First-principles data

## willemite-II Si3N4, ε = +2.4% along [111], all other strain components zero
GFN1-xTB (tight binding) results
energy relative to the unstrained cell: 7.076 meV/atom
uniaxial stress, positive in tension: 8.910 GPa

## BaPb3 in R-3m, +1.5% shear strain between [0001] and [11-20]
PET-MAD-S 1.6 (machine-learned potential) results
energy relative to the unstrained cell: 0.357 meV/atom
shear stress: 0.218 GPa

## Nb2CO in P-6m2, +1.5% shear deformation between [11-20] and [1-100]
CHGNet 0.3.0 (machine-learned potential) results
energy relative to the unstrained cell: 0.394 meV/atom
shear stress: 0.729 GPa

## Ga3NO3 in P63/m, +1.2% biaxial strain in the (10-10) plane
PET-MAD-S 1.6 (machine-learned potential) results
energy relative to the unstrained cell: 2.469 meV/atom
mean in-plane stress, positive in tension: 2.545 GPa

## In2GaAlO6 in Cm, +1.12% shear strain between [100] and [010]
PBEsol results
energy relative to the unstrained cell: 0.299 meV/atom
shear stress: 0.698 GPa

## PbGe2SnTe5 in P3m1, under biaxial strain of -1% in the (0001) plane
rev-vdW-DF2 results
energy relative to the unstrained cell: 1.005 meV/atom
mean in-plane stress, positive in tension: -0.522 GPa

## Nb4HfN5 in I4/mmm, [001] axis strained uniaxially by +0.75%
MACE-MPA-0 (machine-learned potential) results
energy relative to the unstrained cell: 0.667 meV/atom
uniaxial stress, positive in tension: 2.570 GPa

## SnPb7Pt2 in Cm, under biaxial strain of -1% in the (001) plane
PBEsol results
energy relative to the unstrained cell: 1.791 meV/atom
mean in-plane stress, positive in tension: -1.070 GPa

## ZnCd3Se4 in Cm, under biaxial strain of +1% in the (010) plane
Stillinger-Weber (force field) results
energy relative to the unstrained cell: 1.840 meV/atom
mean in-plane stress, positive in tension: 1.113 GPa

## anatase TiO2, under biaxial strain of -1.5% in the (100) plane
PET-OMAD-S (machine-learned potential) results
energy relative to the unstrained cell: 5.297 meV/atom
mean in-plane stress, positive in tension: -5.171 GPa

## In5AlN6 in Cm, +1.5% uniaxial strain along [100]
GFN1-xTB (tight binding) results
energy relative to the unstrained cell: 0.980 meV/atom
uniaxial stress, positive in tension: 1.276 GPa

## FeGeSi in Fmmm, +3% biaxial strain in the (001) plane, other dimensions held
MACE-MPA-0 (machine-learned potential) results
energy relative to the unstrained cell: 21.18 meV/atom
mean in-plane stress, positive in tension: 8.026 GPa

## TiSSe, ultrathin sheet, +1.2% in-plane uniaxial strain perpendicular to the shortest lattice vector
PBEsol results
energy relative to the unstrained cell: 0.968 meV/atom
uniaxial stress, positive in tension: 0.829 N/m

## ZrCs2Br3I3 in R3m, under biaxial strain of +1% in the (0001) plane
MACE-MPA-0 (machine-learned potential) results
energy relative to the unstrained cell: 0.387 meV/atom
mean in-plane stress, positive in tension: 0.133 GPa

## SiC in I-4m2, under biaxial strain of +1% in the (001) plane
PET-OMAD-S (machine-learned potential) results
energy relative to the unstrained cell: 1.376 meV/atom
mean in-plane stress, positive in tension: 1.993 GPa

## Zn2GeSiN4 in P21, +3% biaxial (001) strain at constant perpendicular cell length
PBEsol results
energy relative to the unstrained cell: 26.28 meV/atom
mean in-plane stress, positive in tension: 12.39 GPa

## HgCd4S2Te3 in Cm, +2% biaxial (100) strain at constant perpendicular cell length
PBE results
remark: doubtful
energy relative to the unstrained cell: 6.227 meV/atom

## A15 AlNb3 in Pm-3n, under biaxial strain of -0.5% in the (110) plane
r²SCAN results
remark: doubtful
energy relative to the unstrained cell: -1.822 meV/atom

## Al4P2BiSb in Pmm2, -2.4% uniaxial strain along [010]
PBEsol results
energy relative to the unstrained cell: 4.408 meV/atom
uniaxial stress, positive in tension: -2.232 GPa

## Tl2Te5 in I4/m, under biaxial strain of +1.6% in the (110) plane
PBE results
energy relative to the unstrained cell: 1.724 meV/atom
mean in-plane stress, positive in tension: 0.454 GPa

## Sn2PbBaO6 in Amm2, under biaxial strain of +1% in the (001) plane
SevenNet-l3i5 (machine-learned potential) results
energy relative to the unstrained cell: 2.407 meV/atom
mean in-plane stress, positive in tension: 2.617 GPa

## Sn8STe7 in Pmmm, under biaxial strain of -2% in the (100) plane
PBEsol results
energy relative to the unstrained cell: 7.970 meV/atom
mean in-plane stress, positive in tension: -2.094 GPa

## GeSi3C4 in P3m1, under biaxial strain of +0.75% in the (0001) plane
PET-MAD-S 1.6 (machine-learned potential) results
energy relative to the unstrained cell: 2.041 meV/atom
mean in-plane stress, positive in tension: 3.999 GPa

## Ti3TaSi4 in Pmmm, [001] axis strained uniaxially by +2%
PET-OMat-S (machine-learned potential) results
energy relative to the unstrained cell: 3.249 meV/atom
uniaxial stress, positive in tension: 3.547 GPa